Formula  Space group  System  Functional  Remark  Ionization potential [eV]  experiment
HfZr2S6 (0001) surface  P-3m1  8.7 Å thick  rVV10  -  5.62  -
P (phosphorus)  -  germanium substitutional in a sheet, 1/32 substitution  DFT (r2SCAN)  -  6.03  -
GeBr2  -  sheet  DFT (r2SCAN)  -  6.59  -
TaVO5  P21/m  (010) surface, 9.3 Å film  hybrid DFT (HSE06)  -  7.38  -
15R-zinc sulphide (11-20) surface  -  7.7 Å thick  DFT (PBEsol)  -  6.19  ZnS (phase not stated): ionisation energy = 7.5 eV (photothreshold)
CaCuP (11-20) surface  P63/mmc  8.0 Å thick  DFT (PBEsol)  -  3.68  -
BeCdSSe (11-20) surface  R3m  7.7 Å thick  DFT (PBEsol)  -  6.05  -
InCu3O2  R-3m  (0001) surface, 13.0 Å film  PBE+D3  -  4.32  -
2H-cuprous aluminate (11-20) surface  P63/mmc  4.3 Å thick  optB88-vdW  -  5.05  -
In3Ga3Se4Te2  Cm  sheet, 1 layer  PBE+D3(BJ)  doubtful  5.69  -
Sc2O3  P-3m1  (10-11) surface, 10.3 Å film  DFT (r2SCAN)  -  3.59  -
Y2Hf2O7 (yttrium hafnate)  C2/m  (010) surface, 4.7 Å thick  DFT (r2SCAN)  -  5.28  -